Computed values

crystal & space group & system & theory & remark & result \\
\hline
monoclinic HfO2 & P21/c & N on O's site next to Zr on Hf's site, charge 0, spin 1/2, on the O site with 3 Hf at a mean 2.08 Å, about C1 symmetry & hybrid DFT (HSE06) & this charge is never the stable one & net spin on all the Hf atoms 0.01 electrons; net spin on all the N atoms 0.85 electrons; net spin on all the O atoms 0.15 electrons; net spin on all the Zr atoms -0.01 electrons \\
polar Pca2_1 HfO2(001) slab between the (0001) faces of two ruthenium electrodes shorted together & - & 8 cation planes thick, hcp Ru strained to fit the film, abrupt single-domain model, polarization counted from cubic fluorite, polarized from bottom to top, with one O moved from the film's outermost layer into the electrode at the bottom interface, one per 79 Å², neutral cell, planes counted from the interface that the polarization points away from & r2SCAN+rVV10 & not checked against measurements; the electrode is strained by up to 6.4%; the moved atom left the layer that it was put in & defect-induced band shift relative to the Fermi level in cation plane 1 -0.05 eV; defect-induced band shift relative to the Fermi level in cation plane 2 -0.14 eV; defect-induced band shift relative to the Fermi level in cation plane 3 -0.13 eV; defect-induced band shift relative to the Fermi level in cation plane 4 -0.10 eV; defect-induced band shift relative to the Fermi level in cation plane 5 -0.07 eV; defect-induced band shift relative to the Fermi level in cation plane 6 -0.04 eV \\
amorphous oxide of In and Zn in the atomic ratio 2:1 & - & Zn atom (bonded to 4 O; 3.75 Å from the defect) at two interstitial H from a split H2 (charge 0; as one H on metal and a hydroxyl; the metals nearest to either H are Zn at 1.7 Å, In at 2.1 Å, In at 2.6 Å, In at 2.8 Å and In at 2.9 Å) & DFT (r2SCAN) & such values missed their lab check; a learned potential made the glass & quadrupole coupling C_Q of ⁶⁷Zn 20.6 MHz; field-gradient asymmetry η 0.85 \\
β-Si3N4(0001) surface with 6.0 NH2/nm² and 6.0 NH/nm² & - & reaction NH2* + H2O2 → OOH* + NH3 (surface group's replacement), calculated in a cell of 1.50 square nanometers & HSE06-D3(BJ)//r2SCAN+rVV10 & not checked against measurements; a higher saddle may lie on the way; the saddle covers only part of the step & activation barrier (from the adsorbed state) 1.68 eV; transition-state energy (relative to the separated reactants) 1.04 eV; reverse barrier (from the adsorbed products) 1.63 eV \\
Ni_ads on free-standing monolayer puckered GeS & - & - & dielectric-dependent range-separated hybrid r2SCAN & the same atoms are lower as another defect; such values missed their lab check & transition level above valence band (+1/0) 1.29 eV; transition level below conduction band (+1/0) 2.17 eV; transition level relative to the vacuum level (+1/0) -4.85 eV; transition level above valence band (0/-1) 2.19 eV; transition level below conduction band (0/-1) 1.27 eV; transition level relative to the vacuum level (0/-1) -3.95 eV \\
wurtzite AlN(0001) slab between two HfN(110) contacts held at equal potential & - & 8-cation-layer film, NaCl-type HfN coherently strained to it, single domain, atomically abrupt interfaces, polarization pointing from layer 1 to the last layer & r2SCAN+rVV10 & not checked against measurements & out-of-plane polar cation-anion offset in cation plane 1 0.59 Å; out-of-plane polar cation-anion offset in cation plane 2 0.56 Å; out-of-plane polar cation-anion offset in cation plane 3 0.57 Å; out-of-plane polar cation-anion offset in cation plane 4 0.57 Å; out-of-plane polar cation-anion offset in cation plane 5 0.57 Å; out-of-plane polar cation-anion offset in cation plane 6 0.57 Å \\
Si-N bond breaking by H2O, with assistance from NH3, in the water-solvated Si(CH3)3-NHSiH3 cluster model of SiCN & - & with 3 extra explicit water molecules and 1 M etchant, via a direct route with no adduct, other than the lowest route identified & ωB97M-V/SMD//B3LYP-D4 & this method missed its lab check; ωB97M-V's Si-N barriers are far below those from measured etch rates & Gibbs energy barrier at 25 °C (largest rise from the reactants or any minimum reached first) 121.9 kJ/mol \\
MgO & Fm-3m & S migration by the interstitial mechanism, path: the lowest for long-range travel, charge 0 & DFT-PBEsol & not checked against measurements & migration barrier 0.75 eV \\
reaction AlH(Cp)* → AlH* + (Cp)* on Al-terminated Ni2Al3(10-11) & - & - & RPBE//rev-vdW-DF2 & - & activation barrier from the adsorbed reactant 0.38 eV \\
rutile GeO2 & P42/mnm & Al on Ge's site next to Al on Ge's site, charge 0, spin 1, about Cs symmetry, nucleus: O with 2 Ge at 1.85 to 1.89 Å and 1 Al at 1.89 Å, 2.67 Å from the atom with the most spin, mean of 2 alike & DD-PBE0 on HSE06 geometries & - & isotropic ¹⁷O hyperfine coupling a -1.81 MHz; axial ¹⁷O hyperfine coupling b (A∥ = a + 2b) -2.52 MHz; quadrupole coupling eQVzz/h of ¹⁷O 6.08 MHz; net spin on the atom (in its Voronoi cell) 0.034 electrons \\
Al3O3N (amorphous) & - & reaction Al-N + HCl → Al-Cl + H-N of one molecule with one Al-N bond, attack at Al with 3 O and 2 N nearest neighbors, breaking a typical 1.97 Å bond to N, which has 4 Al neighbors and bond angles of 88°, 98° and 124° with that bond & PBE0-D3(BJ) on r2SCAN+rVV10 geometries & the same calculation in r2SCAN+rVV10 missed its lab check on reaction energies; a learned potential made the glass; other bonds change too; the search is unsure in glasses with a metal; the molecule falls apart with no barrier & reaction energy (from the free gas and the empty glass, negative if favourable) 1.74 eV \\
4H-SiC & P63mc & C on Si's site next to interstitial C, 4H polytype, charge -1, spin 1/2, on the quasi-cubic site of Si, about Cs symmetry & r2SCAN on HSE06 geometries & - & net spin on all the C atoms 0.78 electrons; net spin on all the Si atoms 0.22 electrons \\